K2Lu3Zn6Ge4 [P-3m1] was studied in r2SCAN, where its enthalpy of formation equals -0.43 eV per atom. NaAuTe2 [P4/mbm] was studied in r²SCAN+rVV10, where its enthalpy of formation equals -0.42 eV per atom. Experimentally, Sr(OH)2 (Pnma) has a formation enthalpy of -228.7 kcal/mol (298 K). Sr(OH)2 [P-3m1] was studied in optB86b-vdW, where its enthalpy of formation equals -1.92 eV per atom. K2AuAs [Cmcm] was studied in r²SCAN+rVV10, where its computed direct gap Eg^dir equals 1.21 eV. Within r2SCAN, Nd2TiO2N2 [P4/nmm] (no spin) is found to have a V/N of 14.3 Å³ per atom. Within r²SCAN with independent particles and HSE06's gap, HfZrO2Se2 [R3] is found to have a polarization anisotropy of the absorption onset of 0.01 eV. Within PBEsol, YSc [Fd-3m] is found to have an αK_T (PBEsol, 300 K) of 1.55 MPa/K and an absolute value of the temperature derivative of pressure at constant volume and 300 K, calculated with PBEsol of 1.55 MPa/K. As measured, FeSe2 (Pnnm) has a band gap of 1.0 eV (orthorhombic). orthorhombic FeSe2 was studied in HSE06, where its computed Eg equals 1.59 eV. Within r2SCAN, SrAl2P2 [P63/mmc] is found to have a D_calc of 2.96 g/cc, an energy relative to competing phases of 52 meV per atom and a cohesive energy of 4.01 eV per atom. Within PBEsol, SrAgH [Cmcm] is found to have a square-wire resistivity ρ (w = 8 nm, T = 300 K) of 54.7 uOhm cm. Within r²SCAN+rVV10, Cs3Cd2Cl7 [I4/mmm] is found to have a dn_avg/dP of 16.06 10⁻³ per GPa, a maximum M2 (longitudinal acoustic mode) of 12.1 10⁻¹⁵ s³/kg and a maximum Brillouin figure of merit n⁷p²/(ρv) of 190.3 10⁻⁹ m² s/kg. Within r2SCAN, LuCCl [C2/m] is found to have a D_calc of 6.41 g/cc, an energy relative to competing phases of 92 meV per atom, a cohesive energy of 5.84 eV per atom and a total DOS at the Fermi energy of 0.21 per eV per atom. In experiments on DyOF (phase not stated), the density is 8.18 g/cm³. rhombohedral DyOF was studied in r2SCAN, where its D_calc equals 8.37 g/cc and its energy relative to competing phases equals -33 meV per atom. Rh2S3 [Pbcn] was studied in r2SCAN, where its isotope-pure κph at room temperature, averaged over directions (BTE, r2SCAN) equals 21.41 W m⁻¹ K⁻¹ and its τ_4ph⁻¹/τ_tot⁻¹ for heat-carrying modes (r2SCAN-BTE, T = 300 K) equals 2 %. BaPtSi3 [I4mm] was studied in r2SCAN, where its ω_log (r2SCAN) equals 21.2 meV, its clean-limit London penetration depth (r2SCAN) equals 52 nm, its coherence length ξ of the defect-free superconductor calculated with the r2SCAN functional equals 287 nm, its relative width of the superconducting gap distribution on the Fermi surface (r2SCAN functional) equals 48 % and its twice the first moment of the Eliashberg function α²F(ω) in r2SCAN equals 356 meV². Within r²SCAN+rVV10, BaBi4GeI4 [P2/m] is found to have a net spin moment of 0.00 Bohr magnetons per atom. Li2ScAl [Fm-3m] was studied in r2SCAN, where its net spin moment equals 0.00 Bohr magnetons per atom. Nb2BeGe [P2_1/m] was studied in isotropic Eliashberg theory in r²SCAN, where its isotropic Eliashberg Tc (r2SCAN) equals 0.0 K. Within r2SCAN, AuHgPb [F-43m] is found to have a D_calc of 12.84 g/cc, an energy relative to competing phases of 17 meV per atom, a cohesive energy of 2.29 eV per atom and a total DOS at the Fermi energy of 0.36 per eV per atom. Within r2SCAN, TbSc4S5 [R-3m] (remark: 4f levels left out) is found to have a computed Eg of 0.00 eV. Within r2SCAN, MgSiTe5 [I-4] is found to have an ε_elec from r2SCAN of 11.60. BiNbO4 [C2/c] was studied in r²SCAN+rVV10, where its energy relative to competing phases equals 10 meV per atom. Y6Se5 [C2/m] (wavelength: 633, thickness: 10) was studied in PBEsol, where its chroma √(a*² + b*²) equals 17, its solar absorptance of a flat surface equals 40 %, its light transmittance τv of a layer of thickness 10 nm under daylight illumination equals 49 %, its hyperbolic bandwidth equals 0.00 eV, its reflectance difference between polarizations at 633 nm equals 4 points and its mean absorption cross section per unit volume of a small sphere in water at wavelengths from 400 to 700 nm equals 39.7 μm² per μm³. Within r²SCAN+rVV10, Na3AuTe [P4/nmm] is found to have a net spin moment of 0.00 Bohr magnetons per atom.